DFT results

DFT-r2SCAN predicts that LiAu5 (space group Cmmm) has a mean Bader basin volume (Li) of 3.3 Å³ and a mean Bader basin volume (Au) of 19.4 Å³.

DFT-HSE06 predicts that RbAgLa2Br8 (space group P2/m) has a calculated band gap of 3.82 eV.

DFT-r2SCAN gives Mg3Cu2 (space group P-3m1) a volume of 18.0 Å³/atom.

DFT-r2SCAN gives CsCl-type HoHg a plasma frequency of 4.93 eV, a rms Fermi velocity of 5.97 ×10⁵ m/s and a resistivity times mean free path of 12.6 ×10⁻¹⁶ Ω m².

DFT-r2SCAN gives Na2Rh2NpS6 (space group C2/m) an electron density of states mass of 2.2 m_e, an effective density of conduction states at 300 K of 8e+19 per cm³, a distance to the next conduction band of its spin of 0.27 eV, a hole mass of 12 m_e, a hole density of states mass of 7.6 m_e and an effective density of valence states at 300 K of 5.3e+20 per cm³.

DFT-r2SCAN gives WFe4Ir (space group F-43m) a nearest neighbours (Fe–Fe) of 2.35 Å, a nearest neighbours (Fe–Ir) of 2.77 Å and a nearest neighbours (W–Fe) of 2.77 Å.

DFT-r2SCAN gives La2IrAgZn (space group P21/m) a formation energy of -0.52 eV/atom.

DFT-r2SCAN predicts that Y2Rh2Ir3B4 (space group Fmmm) has a quadrupole coupling size (B) of 1.06 MHz and a highest NQR line (B) of 0.581 MHz.